Calculated properties

According to evGW0@r²SCAN, Rb₂InBiBr₆ (No. 225) (at the lattice parameters of Rb₂InBiI₆) has a theoretical VBM–CBM gap of 3.45 eV. At the r2SCAN meta-GGA level, rhombohedral Ti$_{7}$W$_{6}$ (R$\bar{3}$m, No. 166) shows a theoretical VBM–CBM gap of 0.00 eV. According to DFT (PBEsol), hexagonal GdCuSi (P6$_{3}$/mmc, No. 194) (biaxially strained by -3% in the (10$\bar{1}$0) plane) has a theoretical VBM–CBM gap of 0.00 eV. At the HSE12s level, Ti2VMo2 (R-3m) (at 2 GPa) shows a theoretical VBM–CBM gap of 0.00 eV.